First-principles data

Crystal & Symmetry & System & Method & Remark & Result \\
\hline
clean CoSi$_{2}$(111) with the surface stacking sequence Si/Co/Si & - & C atom (bonded to H, 2 C and Zr) of intact adsorbed ZrCp(NMe2)3, coverage 0.91 per nm² & r²SCAN on r²SCAN+rVV10 geometries & partly dissociated, with a bond stretched by over 18%; a charge-transfer final state, so the main line may lie higher & Bader charge on C in the core-hole state, including the charge of the hole -1.28 e; number of electrons gained by the adsorbate on core-hole formation from Bader analysis, which overestimates the charge transfer 0.67 \\
hafnium(IV) oxide (HfO$_{2}$) & Pca2$_{1}$ & N–Sc defect pair (N$_\text{O}$–Sc$_\text{Hf}$), charge +3, at a 3-fold site of O, C1 symmetry, local vibrational mode: the 2nd highest of 2, an asymmetric O-N-O stretch & RPBE at r²SCAN's lattice & its lab check passed, but had no case like this & mode frequency (harmonic) 886 cm^-1 \\
Zn$_{2}$SnO$_{4}$ (P$_{4122}$) doped with 3.1×10^21 cm^-3 W on Sn sites (25% substitution) & - & periodic array of neutral dopants, at the undoped r2SCAN lattice, site symmetry 2 & r2SCAN & not checked against measurements & average bond length around W 2.049 angstrom; smallest interatomic separation between W and its nearest neighbors (NN) 1.986 angstrom; longest bond length around W 2.092 angstrom; W off-centering distance 0.00 angstrom; total magnetic moment per dopant 1.95 μ_B; average nearest-neighbor distance of the replaced atom in the undoped crystal 2.076 angstrom \\
α-cristobalite SiO$_{2}$(101) with 4.9 Q³ silanols/nm² & - & O atom (bonded to C and Ga; accepting 2 H bonds from O) of intact adsorbed GaMe2(OiPr), coverage 0.61 per nm² & r²SCAN ΔSCF on r²SCAN+rVV10 geometries & its lab check passed, but had no case like this & BE(O 1s) relative to E$_{vac}$ of the surface prior to adsorption (single-line experimental calibration) 536.80 eV; O 1s relative binding energy (substrate line set to zero) -1.17 eV; initial-state O 1s chemical shift referenced to the substrate signal -0.50 eV; final-state component of the O 1s CLS (referenced to the substrate line) -0.67 eV \\
diamond cubic elemental silicon & - & S–S defect pair (S$_\text{Si}$–S$_\text{Si}$), in its lowest form at each charge & HSE06 & - & change in defect formation energy at -1.5% volumetric strain under hydrostatic deformation, charge state +1, Fermi level at the VBM -5 meV; change in defect formation energy at +1.5% volumetric strain under hydrostatic deformation, charge state +1, Fermi level at the VBM 1 meV; change in defect formation energy at -2% biaxial strain in the (001) plane, most favorable orientation, charge state +1, Fermi level at the VBM 12 meV; change in defect formation energy at +2% biaxial strain in the (001) plane, most favorable orientation, charge state +1, Fermi level at the VBM 86 meV; ΔE$_{form}$ (-1% strain, uniaxial stress ∥ [110], q = +1, E$_{F}$ at VBM, most stable orientation) 11 meV; ΔE$_{form}$ (+1% strain, uniaxial stress ∥ [110], q = +1, E$_{F}$ at VBM, most stable orientation) -11 meV \\
amorphous indium zinc oxide with an atomic In:Zn ratio of 1:5 & - & Zn atom (bonded to 4 O; 3.63 Å from the defect) at interstitial H (charge -1; as H on metal; nearest metals Zn at 1.6 Å, Zn at 1.7 Å, Zn at 2.9 Å, Zn at 3.2 Å and Zn at 3.2 Å) & r2SCAN & such values missed their lab check; a learned potential made the glass; usually not the lowest form at this charge; includes a lasting rearrangement of the glass; the sign means little, as η is near 1 & C_Q (e²qQ/h) of ⁶⁷Zn -13.4 MHz; EFG asymmetry parameter η 0.93 \\
columbium carbide (NbC) & Fm$\bar{3}$m & F bound to the C vacancy, F next to 6 Nb and 12 C, including the vacancy's formation, F taken from F2 gas, removed C referred to the pure element & r2SCAN & not checked against measurements; the defect's cell may have distorted, which slightly raises its energy & heat of solution without zero-point correction -2.67 eV; heat of solution with zero-point correction -2.66 eV \\
interstitially incorporated Ge in amorphous Ni$_{60}$Nb$_{40}$ & - & relaxed from the largest voids, mean over sites & r2SCAN & a learned potential made the glass & QTAIM charge of Ge at the saddle point of the hop with the smallest migration barrier -0.37 e; atoms-in-molecules (AIM) volume of Ge at the saddle of the easiest diffusion jump 15.2 Å3; atomic magnetic moment of Ge at the saddle of the minimum-barrier hop 0 μ_B; Ge nearest-neighbor distance in the transition state of the easiest hop 2.23 angstrom \\